## C vacancy near the SiO2/SiC (4H) interface on the polar faces, structure model 3, 4H-SiC(000-1) C face against SiO2, interface 2, 5.8 Å into the 4H-SiC, 4 Si nearest neighbours
HSE06 results
remark: one site in one model; a metastable level; this method missed its lab check
(0/-1) charge transition level above the VBM of 4H-SiC: 2.83 eV
EC − ε(0/-1) of 4H-SiC: 0.31 eV
0/-1 CTL referenced to the VBM of amorphous SiO2: 5.55 eV
thermodynamic transition level (0/-1), energy below the conduction band minimum of amorphous SiO2: 1.92 eV
(-1/-2) charge transition level above the VBM of 4H-SiC: 2.75 eV
EC − ε(-1/-2) of 4H-SiC: 0.38 eV